crystal, system, functional, result
Mn + Cu system (two neutral atoms in free space), lowest electronic state found, scalar-relativistic r2SCAN, HOMO energy at 1.2 Å -3.99 eV; HOMO energy at 1.3 Å -3.89 eV; HOMO energy at 1.4 Å -3.79 eV; HOMO energy at 1.5 Å -3.86 eV; HOMO energy at 1.6 Å -3.92 eV; HOMO energy at 1.8 Å -4.03 eV
an isolated pair of neutral Sr and Te atoms, lowest electronic state found, scalar-relativistic r2SCAN, HOMO energy at 2.2 Å -3.95 eV; HOMO energy at 2.4 Å -4.22 eV; HOMO energy at 2.6 Å -4.15 eV